{"formula": "Al2Ru", "sg": "I4/mmm, #139", "case": "Al-site Pd (PdAl), 5.56% Pd doping", "xc": "PBEsol", "theoretical gap between filled and empty levels [eV]": 0.000}
{"formula": "rhombohedral AlBiO3", "case": "Bi-site Ti (TiBi), 1 out of 8", "xc": "HSE06", "theoretical gap between filled and empty levels [eV]": 2.877, "net spin moment of the cell [μB]": 1, "largest spin moment on one atom [μB]": 0.889}
{"formula": "stannite copper cadmium tin sulfide", "sg": "I-42m, #121", "case": "Cd-site Pt (PtCd), 1 out of 4", "xc": "LDA", "theoretical gap between filled and empty levels [eV]": 0.000}
{"formula": "HgMgTe6Zn4", "sg": "P3m1, #156", "case": "Zn-site Al (AlZn) (site 2 of 4), 25% Al doping", "xc": "BEEF-vdW", "theoretical gap between filled and empty levels [eV]": 0.000}
{"formula": "LiSe8Sn7", "sg": "I4/mmm, #139", "case": "well-separated dopants", "xc": "PBEsol", "theoretical gap between filled and empty levels [eV]": 0.000}
{"formula": "La2O6RuSr", "sg": "R-3, #148", "xc": "evGW0@r2SCAN", "theoretical gap between filled and empty levels [eV]": 1.606}
{"formula": "magnesium aluminate", "sg": "Cmcm, #63", "case": "Al-site Au (AuAl), 1 out of 12", "xc": "DD-RSH-CAM", "theoretical gap between filled and empty levels [eV]": 3.935}
{"formula": "WZ gallium arsenide", "case": "Ga-site Rh (RhGa), 1 out of 24", "xc": "r2SCAN+D3(BJ)-ATM", "theoretical gap between filled and empty levels [eV]": 0.174}
{"formula": "Ag3PtF7", "sg": "Cm", "case": "neutral Pt-on-Ag antisite (8-fold site), 33-atom cell", "xc": "BLYP", "theoretical gap between filled and empty levels [eV]": 0.000}
{"formula": "8H-zinc sulfide", "case": "S-site I (IS) (site 1 of 4), 1 out of 32", "xc": "HSE06", "theoretical gap between filled and empty levels [eV]": 0.000}
{"formula": "Sn3Ge2Si3", "sg": "Pmm2", "case": "neutral Ge-on-Sn antisite (site 2 of 3), 32-atom cell", "xc": "BEEF-vdW", "theoretical gap between filled and empty levels [eV]": 0.000}
{"formula": "AgAs2In3Te2", "sg": "P-4m2, #115", "xc": "r²SCAN", "theoretical gap between filled and empty levels [eV]": 0.000}